| crystal | space group | system | functional | remark | atomic p spin population ρ$_{p}$ (PAW sphere) [electrons] |
|---|---|---|---|---|---|
| low quartz (silica) | - | P on the O site (P$_{O}$), charge +1, spin 1, about C1 symmetry, nucleus: O with 2 Si at 1.59 to 1.64 Å, 3.09 Å from the atom with the most spin | DFT-HSE06 | the ground state is unsure | 0.035 |
| alpha-alumina | R$\bar{3}$c, #167 | Ge–H complex (Ge$_{Al}$–H$_{i}$), charge +1, spin 1/2, about C1 symmetry, nucleus: O with 3 Al at 1.85 to 1.96 Å and 1 Ge at 2.14 Å, 2.14 Å from the atom with the most spin | DFT-HSE06 | this charge is never the stable one | 0.065 |
| baddeleyite-type hafnium oxide | - | Mg–H complex (Mg$_{Hf}$–H$_{i}$), charge 0, spin 1/2, about C1 symmetry, nucleus: O with 1 H at 1.69 Å, 2 Hf at 2.06 to 2.10 Å and 1 Mg at 2.11 Å, 2.7 Å from the atom with the most spin | DFT-HSE06 | this charge is never the stable one | 0.030 |